Simulation summary

PBEsol gives hexagonal close-packed palladium (remark: without LO-TO splitting) a top optical phonon of 224 cm-1.

LDA gives half-Heusler MgNiBi in F-43m (at 2 GPa) (remark: without LO-TO splitting) a top optical phonon of 245 cm-1.